Simulation summary

Ni diffusion along the Σ5 (310)[001] symmetric tilt grain boundary in fcc Al by r2SCAN (remark: this method missed its lab check) -> energy of the substitutional Ni above the most stable state of Ni there 0.40 eV, energy of the pair of substitutional Ni and a vacancy on Al sites above the most stable state of Ni there 0.72 eV, energy of the Ni interstitial or interstitialcy above the most stable state of Ni there 0.00 eV
Ni diffusion along the Σ9 (114)[1-10] symmetric tilt grain boundary in bcc W by RPBE (remark: the same calculation in r2SCAN missed its lab check) -> energy of the substitutional Ni above the most stable state of Ni there 0.00 eV, energy of the pair of substitutional Ni and a vacancy on W sites above the most stable state of Ni there 1.68 eV, energy of the Ni interstitial or interstitialcy above the most stable state of Ni there 0.01 eV